Calculated properties

- BaNdV2O6 in P4/mmm: PBE shear modulus 96 GPa, Young's modulus 244 GPa
- SiH₂Se in Pnna: r2SCAN+D4 energy of formation -0.21 eV per atom
- beta-FePO₄: r2SCAN energy of formation -2.08 eV per atom [experimental value: FePO4 (phase not stated): formation enthalpy = -299.6 kcal/mol, or -2.165 eV/atom (298 K)]
- La2Au in Pnma: r2SCAN energy of formation -0.63 eV per atom
- Li₂BeF₄ in Fd3̄m: r2SCAN+rVV10, quasi-harmonic to first order mean linear thermal expansion at 300 K by r2SCAN 22.0 10⁻⁶/K, mean Grüneisen parameter at 300 K by r2SCAN 1.48, thermal pressure coefficient at 300 K by r2SCAN 5.50 MPa/K
- LiNiF₄ in Cmc2₁: r2SCAN+U largest atomic moment 0.92 μB, magnetisation 0.00 T, lead of parallel spins over the best other order -5.7 meV per magnetic atom
- Sr3TiIrO7 in I4mm: r2SCAN density 6.51 g/cm³, energy above competing phases 23 meV/atom, cohesive energy 5.79 eV/atom, states at Fermi level 0.16 per eV per atom
- Rb₃TaSe₄ in I4̄3m: PBE density 4.13 g/cm³, energy above competing phases -180 meV/atom, cohesive energy 3.74 eV/atom
- Ba2BiNbO6 in R-3, no spin: r2SCAN energy of formation -2.69 eV per atom
- U₂Co₂Al in P4/mbm: r2SCAN net moment 0.62 μB per atom
- CeNi2Al5 in Immm: r2SCAN energy of formation -0.61 eV per atom
- Pb₂ZnWO₆ in Fm3̄m: HSE06 calculated least direct gap 3.88 eV
- Mg7Zr2S11 in C2/m: PBEsol volume 19.1 Å³ per atom
- CaTi2O4 in I41/a: r2SCAN+U density 3.75 g/cm³
- V3BC2 in Cmcm: PBE density 5.70 g/cm³, cohesive energy 6.94 eV/atom, states at Fermi level 0.48 per eV per atom
- V₂Be₃B in Cmcm: r2SCAN largest atomic moment 0.09 μB, magnetisation 0.05 T, size of the spin polarisation at Fermi level 16 %